Au(HSO₄)(H₂O)₃²⁺ (aq), square planar, singlet, ligand bound by 1 sulfuryl O, protonated at sulfuryl O; ligand, in any protonation state: sulfate | B3LYP-D4/C-PCM with no outer waters | Au–O(sulfuryl) bond length: 1.990 Å | min. Au–water bond length: 2.009 Å | longest Au–O(H2O) bond: 2.029 Å